Compound  Space group  experiment  Functional  Remark  ΔH_f [eV atom⁻¹]
Ta2W2Nb  I4mm, #107  -  MACE-MPA-0 (machine-learned potential)  -  -0.08
Rb3P  P6/mmm  -  DFT-r2SCAN  -  -0.22
Mo8Al3B  P422, #89  -  BLYP  doubtful: it includes the strain energy of another functional's geometry  0.03
InSbCl6  P312, #149  -  r2SCAN+D3(BJ)  -  -1.22
HfNb3V2N6  P3m1, #156  -  PET-OMAD-S (machine-learned potential)  -  -1.36
La6Sb2Se3S  C2, #5  -  DFT-PBEsol  -  -1.79
KLaHf2O6  P4/mmm, #123  -  mBEEF  -  -3.58
AlB3P3As  Pm, #6  -  DFT-HSE06  doubtful: it includes the strain energy of another functional's geometry  -0.22
CsLaSTe  R3m, #160  -  DFT-r2SCAN  -  -1.96
ordered Cd0.75Zn0.25Se  P-4m2, #115  -  PET-MAD-S 1.6 (machine-learned potential)  -  -0.78
ZrRhCoAl  F-43m, #216  -  DFT-PBEsol  not the ground state  -0.72
Ca4TeSF4  C2/m, #12  -  DFT-r2SCAN  -  -3.32
Fe2AlGe  Fm-3m, #225  -  DFT-PBEsol  -  -0.30
Sr6As3ICl2  C2/m, #12  -  PBEsol+D3(BJ)  doubtful: it includes the strain energy of another functional's geometry  -1.69
MoNi5  P-62m, #189  -  PET-OMat-S (machine-learned potential)  -  -0.06
GePbS4  I-4  -  DFT-r2SCAN  -  -0.24
chalcopyrite In0.5Ga0.5P  I-42d, #122  -  DFT-PBEsol  -  -0.30
WIr4Al5  P4/mmm, #123  -  MACE-MPA-0 (machine-learned potential)  -  -0.74
Cs2TaNbO6  Imm2, #44  -  DFT-HSE06  -  -2.48
In2Al5P3As4  R3m, #160  -  PET-OMAD-S (machine-learned potential)  -  -0.38
Hf3TaPd2Si4  Cm  -  optB88-vdW  doubtful: it includes the strain energy of another functional's geometry  -0.68
Ta2Mo  P4/mmm, #123  -  DFT-HSE06  -  -0.15
LiCuGa2Se2S2  C2, #5  -  DFT-PBEsol  -  -0.74
CuAu-ordered CuInTe2  P-4m2  CuInTe2 (I-42d): formation enthalpy = -107.1 kJ/mol  PET-OMAD-S (machine-learned potential)  -  -0.21
Co3Ge2  R-3m, #166  -  optB88-vdW  doubtful: it includes the strain energy of another functional's geometry  -0.13
SrMgZn2  Amm2, #38  -  MACE-MPA-0 (machine-learned potential)  -  -0.13
AgInSn2  P4/mmm, #123  -  r2SCAN+rVV10+SOC  -  0.11
Ac2YTl3Te6  C2/m, #12  -  rVV10  doubtful: it includes the strain energy of another functional's geometry  -1.08
In2Te3  R-3c  In2Te3 (F-43m): formation enthalpy = -47 kcal/mol (298 K)  DFT-r2SCAN  -  -0.35
Ga2Te4S  C2/m, #12  -  SevenNet-0+D3(BJ) (machine-learned potential)  -  -0.15
Li2Mg2SbAs  P4mm  -  SCAN  -  -0.62
BaAgCl6  R-3m, #166  -  PET-MAD-S 1.6 (machine-learned potential)  -  -1.23